Calculated properties

CoSi(100) slab with one Ge atom substituted at the Co site 0.1 Å below its Co/Si-terminated surface by r2SCAN+rVV10 on rescaled rev-vdW-DF2 geometries (remark: the same calculation in rev-vdW-DF2 missed its lab check on pure metals; the slab may have a lower magnetic state; the clean slab may be magnetic) → substitution energy of Ge for Co relative to solid Ge and ferromagnetic bulk Co 0.35 eV
substitutional Ru at the Co site 0.7 Å below the Si-terminated CoSi$_2$(111) surface by rev-vdW-DF2 (remark: this method missed its lab check on pure metals; the thin clean slab is slightly more stable with its upper planes slid) → substitution energy of Ru for Co relative to solid Ru and ferromagnetic bulk Co 0.47 eV
RhAl(110) slab with one F atom substituted at the Al site 4.3 Å below its Al/Rh-terminated surface by rev-vdW-DF2 (remark: this method missed its lab check on pure metals) → F-for-Al substitutional energy with μ(F) = E(HF, gas) − ½E(H$_2$, gas) and μ(Al) = E(solid Al) per atom 4.95 eV
amorphous TiSi with one Ti atom replaced by Ta, mean value over the sites sampled by RPBE on r2SCAN geometries (remark: not checked against measurements; a learned potential made the glass) → E$_{sub}$ with μ_Ta and μ_Ti set to the bulk elements 0.48 eV
single substitutional Br impurity in the surface plane of Nb(110), Br shifts off the site during geometry optimization by RPBE on rescaled rev-vdW-DF2 geometries (remark: the same calculation in rev-vdW-DF2 missed its lab check on pure metals; metastable, as the impurity lies lower away from the site) → Br-for-Nb substitutional energy with μ(Br) = E(HBr, gas) − ½E(H$_2$, gas) and μ(Nb) = E(solid Nb) per atom -1.13 eV, segregation energy relative to the equivalent site 4.6 Å below the surface (negative if this site is favored) -3.34 eV
substitutional Mg at a site 2.2 Å below the Rh(111) surface by r2SCAN+rVV10 on rescaled rev-vdW-DF2 geometries (remark: the same calculation in rev-vdW-DF2 missed its lab check on pure metals; the slab may have a lower magnetic state) → energy to replace one rhodium atom with magnesium using the elemental solids as reservoirs -1.02 eV, segregation energy relative to the equivalent site 4.3 Å below the surface (negative if this site is favored) -0.47 eV
Si-terminated MnP-type RhSi(011) with one Si atom replaced by C at a depth of 1.4 Å, indexed with b < a < c, C off-site after relaxation by r2SCAN+rVV10 on rescaled rev-vdW-DF2 geometries (remark: the same calculation in rev-vdW-DF2 missed its lab check on pure metals) → ΔE$_f$(C_Si) vs. CH$_4$(g) − 2 H$_2$(g) and solid Si 4.89 eV, segregation energy relative to the equivalent site 4.2 Å below the surface (negative if this site is favored) -0.39 eV
W-doped stepped Ir(211) (one dopant atom on the Ir site 0.7 Å below the surface) by r2SCAN+rVV10 on rescaled rev-vdW-DF2 geometries (remark: the same calculation in rev-vdW-DF2 missed its lab check on pure metals) → energy to replace one iridium atom with tungsten using the elemental solids as reservoirs -0.94 eV, segregation energy relative to the equivalent site 4.6 Å below the surface (negative if this site is favored) 0.14 eV
Si antisite (Ni site, 5.0 Å below the surface) in Ni/Si-terminated NiSi(010), c > a > b cell setting by rev-vdW-DF2 (remark: this method missed its lab check on pure metals) → substitution energy of Si for Ni relative to solid Si and ferromagnetic bulk Ni 2.58 eV
substitutional P at the Ni site 1.4 Å below the Al-terminated NiAl(100) surface by RPBE on rescaled rev-vdW-DF2 geometries (remark: the same calculation in rev-vdW-DF2 missed its lab check on pure metals; the clean slab may be magnetic; metastable, as the impurity lies over 1 eV lower away from the site) → energy to replace one nickel atom with phosphorus, referred to gaseous PH$_3$ less 3/2 H$_2$ and to ferromagnetic solid nickel 1.84 eV
P_Ru in RuAl(110) (Al/Ru-terminated, site depth 2.1 Å) by r2SCAN+rVV10 on rescaled rev-vdW-DF2 geometries (remark: the same calculation in rev-vdW-DF2 missed its lab check on pure metals; the slab may have a lower magnetic state) → substitution energy E$_{sub}$ with PH$_3$ gas minus 3/2 H$_2$ as the P reservoir and solid Ru as the Ru reservoir 0.21 eV, segregation energy relative to the equivalent site 4.2 Å below the surface (negative if this site is favored) -0.69 eV
substitutional Ta at the Nb site 4.1 Å below the Si-terminated NbSi$_2$(10-12) surface by BEEF-vdW on rescaled rev-vdW-DF2 geometries (remark: the same calculation in rev-vdW-DF2 missed its lab check on pure metals) → energy to replace one niobium atom with tantalum using the elemental solids as reservoirs 0.21 eV